Task: estimate the r2SCAN+rVV10 result for GaEt3 adsorbed on Si0.5Ge0.5(100), with OH on each dimer's Si and H on its Ge, on alternate sides of the row (coverage 0.82 per nm², intact) (remark: not checked against measurements; one random arrangement of the alloy).
Answer: adsorption energy (negative if bound) -1.10 eV

Task: estimate the optB88-vdW//rev-vdW-DF2 result for SiHF3 on Mo(111) (remark: the same calculation in rev-vdW-DF2 missed its lab check; some starts fell apart, so it may be short-lived).
Answer: adsorption energy (negative if bound) -0.39 eV and formation energy (against HF(g), SiH4(g) and H2(g)) -4.46 eV

Task: estimate the rev-vdW-DF2 result for BMe3 adsorbed on bare NiAl(110) (coverage 1.08 per nm², intact) (remark: the same calculation in r2SCAN+rVV10 missed its lab check).
Answer: adsorption energy (negative if bound) -0.34 eV

Q: What does r2SCAN+rVV10//rev-vdW-DF2 give for SiF3CH3 adsorbed at the Ru/Si-terminated (110) face of CsCl-type RuSi (remark: the same calculation in rev-vdW-DF2 missed its lab check)?
A: The adsorption energy (negative if bound) is -0.35 eV and the formation energy (against CH4(g), SiH4(g), HF(g) and H2(g)) is -4.47 eV.

Q: What does RPBE-D3//r2SCAN+rVV10 give for ZrCp(NMe2)3 adsorbed on amorphous HfO2 with 6.7 OH per nm² (coverage 0.84 per nm², intact) (remark: not checked against measurements; one small patch, and a learned potential made the glass; a bond of the surface opens)?
A: The adsorption energy (negative if bound) is -1.36 eV.

Q: What does r2SCAN+rVV10 give for MgCp2 adsorbed on hydroxylated wurtzite ZnO(10-10), with 3.0 terminal OH, 3.0 bridging OH and 3.0 H2O per nm² (coverage 0.75 per nm², intact) (remark: not checked against measurements; partly dissociated, with a bond stretched by over 18%; the gap nearly closes, so it's sensitive to the cell and method; a bond of the surface opens)?
A: The adsorption energy (negative if bound) is -1.33 eV.

Q: What does RPBE//rev-vdW-DF2 give for (CH3)3CNH2 on Rh(111) (remark: the same calculation in rev-vdW-DF2 missed its lab check)?
A: The adsorption energy (negative if bound) is -0.32 eV and the formation energy (against CH4(g), NH3(g) and H2(g)) is 3.01 eV.

Task: estimate the ωB97M-V//r2SCAN+rVV10 result for Si2H6 adsorbate on Si(110) with a complete Si–H termination layer (coverage 0.80 per nm², intact) (remark: not checked against measurements).
Answer: adsorption energy (negative if bound) -0.30 eV

Q: What does HSE06-D3//r2SCAN+rVV10 give for atomic chlorine adsorbed on the GaN(10-10) surface with one NH2 on each topmost Ga atom and one H on each topmost N atom (coverage 1.01 per nm²) (remark: not checked against measurements)?
A: The adsorption energy (negative if bound) is -1.46 eV and the adsorption energy (against half a free Cl2 molecule) is -0.14 eV.

Task: estimate the ωB97M-V//r2SCAN+rVV10 result for H2S on the P-dimer-terminated InP(100)-(2×2) surface with one H on each dimer (coverage 0.72 per nm², intact) (remark: not checked against measurements).
Answer: adsorption energy (negative if bound) -0.41 eV

Task: estimate the rev-vdW-DF2 result for Al(CH3)I2(ads) on Al3Sc(111) with Al/Sc termination (remark: this method missed its lab check).
Answer: adsorption energy (negative if bound) -2.22 eV and formation energy (against Al(s), CH4(g), HI(g) and H2(g)) -3.52 eV

Task: estimate the rev-vdW-DF2 result for Al(N(CH3)2)I2 on the Al-terminated Al3Ti(110) surface (remark: this method missed its lab check).
Answer: adsorption energy (negative if bound) -2.71 eV and formation energy (against Al(s), CH4(g), NH3(g), HI(g) and H2(g)) -3.03 eV